DFT results

Crystal; Symmetry; Case; Theory; Remark; Result
Ge2Sn2Si3C; Amm2; -; PBEsol; -; formation energy 0.3 eV per atom
LaGe2NbO8; I-4m2; -; mBJ; doubtful; hole mass (harmonic mean over directions) 0.953 m_e
Hf3C; Immm; on the lattice of Ti3C; MACE-MPA-0 (machine-learned potential); -; lowest optical phonon at the zone centre (negative if imaginary) 76.94 cm⁻¹
TiSn2S5Se; P3m1; -; r2SCAN+D3(BJ); -; volume 22 Å³ per atom